Calculated properties

formula & symmetry & system & functional & remark & principal ¹⁷O hyperfine value (smallest in size) [MHz] & principal ¹⁷O hyperfine value (middle in size) [MHz] & principal ¹⁷O hyperfine value (largest in size) [MHz] & core-polarization part of the isotropic ¹⁷O hyperfine coupling [MHz] \\
\hline
beta-gallium oxide & C2/m & Sr_Ga, charge +2, spin 3/2, on the Ga site with 6 O at a mean 2.00 Å, about Cs symmetry, nucleus: O with 2 Ga at 1.87 Å and 1 Sr at 2.34 Å, 3.82 Å from the atom with the most spin & HSE06 & a lower, rearranged state exists; a state with opposed spins is lower; the ground state is unsure & -2.95 & -3.29 & -87.8 & 23.9 \\
α-Al2O3 & R-3c & Hf on Al's site next to N on O's site, charge -1, spin 1/2, about C1 symmetry, nucleus: O with 3 Al at 1.81 to 2.05 Å and 1 Hf at 2.21 Å, 2.21 Å from the atom with the most spin & HSE06 & - & -8.45 & -9.25 & -20.3 & 1.85 \\
m-zirconia & - & (V_O–Sc_Zr) defect complex, charge 0, spin 1/2, on the O site with 3 Zr at a mean 2.09 Å, about C1 symmetry, nucleus: O with 4 Zr at 2.16 to 2.28 Å, 2.21 Å from the atom with the most spin & HSE06 & - & -3.98 & -4.11 & -7.78 & 0.74 \\
zircon-type hafnium silicate & - & Co_Hf, charge 0, spin 5/2, about Cs symmetry, nucleus: O with 1 Si at 1.64 Å, 1 Co at 2.12 Å and 1 Hf at 2.22 Å, 2.12 Å from the atom with the most spin & HSE06 & - & -12.0 & -12.5 & -17.7 & 2.25 \\
HZO (HfZrO₄) & Pc & (V_O–W_Hf) defect complex, polar orthorhombic phase, Hf and Zr in alternate (001) planes, charge +3, spin 1/2, on the O site with 2 Hf and 2 Zr at a mean 2.19 Å, about C1 symmetry, nucleus: O with 1 W at 1.95 Å, 2 Zr at 2.12 to 2.32 Å and 1 Hf at 2.64 Å, 1.95 Å from the atom with the most spin & HSE06 & - & 8.14 & 8.62 & -14.8 & 3.69 \\
m-hafnium oxide & - & (W_Hf–Si_Hf) defect complex, charge -1, spin 1/2, about C1 symmetry, nucleus: O with 1 Si at 1.68 Å and 2 Hf at 2.10 to 2.18 Å, 3.75 Å from the atom with the most spin & HSE06 & may be spin-contaminated & 35.9 & 36.8 & 63.1 & -6.16 \\
quartz (silica) & P3₂21 & (Naᵢ–Mg_Si) defect complex, charge 0, spin 1/2, about C1 symmetry, nucleus: O with 2 Si at 1.62 Å, 4.82 Å from the atom with the most spin & HSE06 & - & -5.80 & -5.98 & -12.8 & 1.64 \\
cubic indium oxide & - & (Fᵢ–Ga_In) defect complex, charge 0, spin 1/2, on the In site with 6 O at a mean 2.18 Å, about C1 symmetry, nucleus: O with 1 Ga at 1.95 Å and 2 In at 2.24 to 2.32 Å, with the most spin & HSE06 & - & 74.9 & 75.5 & -309 & 111 \\
tetragonal SrTiO3 & I4/mcm & Hg on Ti's site, charge -1, spin 1/2, about C1 symmetry, nucleus: O with 1 Ti at 1.78 Å, 1 Hg at 2.24 Å and 3 Sr at 2.47 to 2.99 Å, 2.24 Å from the atom with the most spin & HSE06 & this charge is never the stable one; some of the distortion may be the host's own & 9.41 & 9.53 & 11.0 & -0.71 \\
bixbyite yttrium oxide & - & (V_O–N_O) defect complex, charge +2, spin 1/2, about C1 symmetry, nucleus: O with 4 Y at 2.21 to 2.34 Å, 3.28 Å from the atom with the most spin & HSE06 & - & -0.15 & -0.25 & -6.25 & 1.56 \\
alpha-quartz germanium dioxide & - & (N_O–Al_Ge) defect complex, charge 0, spin 1, about C1 symmetry, nucleus: O with 1 Al at 1.71 Å and 1 Ge at 1.71 Å, 2.82 Å from the atom with the most spin & HSE06 & - & -1.09 & -1.40 & -7.92 & 1.68 \\
zircon-type ZrSiO₄ & - & (N_O–Al_Si) defect complex, charge +3, spin 1/2, about C1 symmetry, nucleus: O with 1 Si at 1.63 Å and 2 Zr at 2.12 to 2.34 Å, 2.86 Å from the atom with the most spin & HSE06 & - & -2.06 & -2.09 & -7.54 & 1.19 \\